interstitial H defect in the near-interface region of a SiO2/4H-SiC(11-20) stack, d = 1.5 Å into 4H-SiC (interface 1), q = +1: 1 C + 1 Si bonded, q = -1: 2 Si bonded / DFT-HSE06 (remark: one site in one model; a metastable level; this method missed its lab check) / defect level (+1/0) above EV of 4H-SiC: 2.11 eV / +1/0 defect level measured down from the conduction-band bottom of 4H-SiC: 1.02 eV / (+1/0) charge transition level above the a-SiO2 VBM: 4.51 eV / depth of the (+1/0) defect level below the conduction band edge of amorphous SiO2: 2.96 eV / defect level (0/-1) above EV of 4H-SiC: 1.81 eV / 0/-1 defect level measured down from the conduction-band bottom of 4H-SiC: 1.33 eV